ZrTiVS$_{6}$ (Cm, #8), at the lattice parameters of ZrTiVSe$_{6}$ / HSE06+D3(BJ) / maximum local spin moment: 1.049 μB
rhombohedral erbium oxyfluoride, +2% isotropic strain within the (0001) plane / HSE06 / maximum local spin moment: 2.956 μB